With a mean-field microkinetic model on rev-vdW-DF2 (worse than guessing on published processes), we obtain for thermal ALD of Ir on Ir(111) using Ir(acac)(CO)2 and O2 (doses: 10 Pa for 2 s then 100 Pa for 10 s, with 5 s purges, acac: acetylacetonate) (remark: this model missed its lab check; the model has no sink for the precursor's carbon, so any that stays limits growth; no growth of Ir, with solid C favoured; that may be false, as this functional puts deposition too far uphill) a net Ir growth per cycle (100 °C) of 0.00 atoms/nm².
Calculations on thermal ALD of IrSi on Si-terminated IrSi(011) (axes b < a < c) from IrCp(CO)2, then Si2Cl6, then H2 (doses: 10 Pa for 2 s then 100 Pa for 10 s then 100 Pa for 10 s, with 5 s purges) with a mean-field microkinetic model on r2SCAN+rVV10//rev-vdW-DF2 (worse than guessing on published processes) (remark: this model missed its lab check; growth from the precursor alone may be false; the precursor already loosens a ligand as it lands; the model has no sink for the precursor's carbon, so any that stays limits growth; no growth of IrSi, with solid C favoured; that may be false, as this functional puts deposition too far uphill) yield a net Ir growth per cycle (100 °C) of 0.00 atoms/nm² and a net Si growth per cycle (100 °C) of 0.00 atoms/nm².